According to ωB97X-D3(BJ), the product complex of the gas-phase reaction Hf(CH3O)(MeCp)2(CH3) + HOSiH2OSiH2OH → Hf(OSiH2OSiH2OH)(MeCp)2(CH3) + CH3OH (singlet; path: proton relay through the neighboring OH; second reactant: a molecular model of a pair of neighbouring silanols; surface modeled: silica) has a Hf–O distance (bond broken in the reaction) of 4.18 Å, a Mayer bond order of the Hf–O bond broken in the reaction of 0.03, a H-O distance (shorter bond that the reaction breaks) of 1.83 Å, a H-O Mayer bond order (shorter bond that the reaction breaks) of 0.07, a H-O distance (longer bond that the reaction breaks) of 1.92 Å and a H-O Mayer bond order (longer bond that the reaction breaks) of 0.06.